Calculated properties

Task: estimate the DFT-LDA result for the (001) surface of Pd2GeSi (space group P21/m) (18.9 Å film) (remark: doubtful: it includes the strain energy of another functional's geometry).
Answer: γ_surf 1.47 J m⁻²

Q: What does revTPSS give for SnPbSSe(11-20) surface (space group R3m) (4.2 Å slab) (remark: doubtful: it includes the strain energy of another functional's geometry)?
A: The γ_surf is 0.18 J m⁻².

Q: What does DFT (PBEsol) give for the (001) surface of C54 TiSi2 (space group Fddd) (4.3 Å film)?
A: The γ_surf is 2.06 J m⁻².

Q: What does revPBE give for TaScB2(100) surface (space group Pmn2_1) (9.4 Å slab) (remark: doubtful: it includes the strain energy of another functional's geometry)?
A: The γ_surf is 2.52 J m⁻².

Q: What does PBE+D3(BJ) give for BiBaO2Br(100) surface (space group I4mm) (4.1 Å slab)?
A: The γ_surf is 0.60 J m⁻².

Task: estimate the DFT (PBE) result for the (11-20) surface of Al3PAs2 (space group P3m1) (8.0 Å film).
Answer: γ_surf 0.74 J m⁻²

Q: What does DFT (PBEsol) give for Cu2ScN2I(11-20) surface (space group P-6m2) (9.7 Å slab)?
A: The γ_surf is 0.55 J m⁻².

Q: What does DFT (PBE) give for ZnMgO2(10-10) surface (space group R-3m) (4.3 Å slab) (remark: doubtful: it includes the strain energy of another functional's geometry)?
A: The γ_surf is 1.86 J m⁻².